Computed values

With DFT (PBE), we obtain for tetragonal RuNi (space group P4/mmm, tetragonal) a formation energy of 0.16 eV per atom.
Calculations on La2MnFeO6 (space group Fm-3m) with DFT (PBEsol) yield a largest spin moment on one atom of 3.398 μB.